Computed values

crystal & case & theory & remark & result \\
\hline
dimerized Si(100) (2×1) with a monolayer of H, one on each dimer atom & S atom (in F2S; bonded to 2 F, and to 2 Si of the surface) of reacted SF4 (split into F2S (on Si) and 2 × F (on Si)), coverage 0.85 per nm² & r2SCAN ΔSCF on r2SCAN+rVV10 geometries & its lab check passed, but had no case like this; other products may be lower; less sure, as electrons probably drifted into a level that the hole pulls down & BE(S 2p3/2) relative to E$_{vac}$ of the surface prior to adsorption (single-line experimental calibration) 169.04 eV \\
pristine iridium (111) substrate & S atom (bonded to H and C, and to Ir of the surface) of intact adsorbed EtSH, coverage 0.98 per nm² & r2SCAN ΔSCF on r2SCAN+rVV10 geometries & its lab check passed, but had no case like this & S 2p3/2 core-level binding energy relative to E$_F$ (calibrated against one experimental peak) 163.56 eV \\
clean Si-Co-Si trilayer-terminated CoSi$_2$(111) & S atom (bonded to C, and to Si of the surface) of intact adsorbed COS, coverage 0.91 per nm² & PBEsol ΔSCF on r2SCAN+rVV10 geometries & its lab check passed, but had no case like this; at best metastable, as a reacted form is lower & S 2p3/2 core-level binding energy relative to E$_F$ (calibrated against one experimental peak) 161.98 eV \\
Mo(110) with half a monolayer of O adsorbed at three-fold hollows in a (2×1) pattern & S atom (bonded to H and C, and to 2 Mo of the surface) of intact adsorbed HexSH, coverage 0.89 per nm² & PBEsol ΔSCF on r2SCAN+rVV10 geometries & its lab check passed, but had no case like this; at best metastable, as a reacted form is lower & S 2p3/2 core-level binding energy relative to E$_F$ (calibrated against one experimental peak) 163.90 eV \\
clean α-Al$_2$O$_3$(0001) & S atom (bonded to H and C, and to Al of the surface) of intact adsorbed MeSH, coverage 0.73 per nm² & HSE06 ΔSCF on r2SCAN+rVV10 geometries & its lab check passed, but had no case like this & BE(S 2p3/2) relative to E$_{vac}$ of the surface prior to adsorption (single-line experimental calibration) 170.20 eV \\
(2×2)-O/Ru(0001) (0.25 ML, hcp hollow) & S atom (in SH; bonded to H, and to 3 Ru of the surface) of the adsorbed product of the step H2S → SH* + H* (H2S dissociates at a bond to H), coverage 0.99 per nm² & RPBE ΔSCF on r2SCAN+rVV10 geometries & the product may have lower forms & S 2p3/2 core-level binding energy relative to E$_F$ (calibrated against one experimental peak) 162.54 eV \\
hydroxylated ($\bar{1}$11) surface of monoclinic HfO$_2$ with 2.3 terminal and 2.3 bridging OH groups per nm² & S atom (bonded to 3 O and C) of intact adsorbed MeSO3H, coverage 0.76 per nm² & PBEsol ΔSCF on r2SCAN+rVV10 geometries & its lab check passed, but had no case like this; at best metastable, as a reacted form is lower & BE(S 2p3/2) relative to E$_{vac}$ of the surface prior to adsorption (single-line experimental calibration) 174.69 eV \\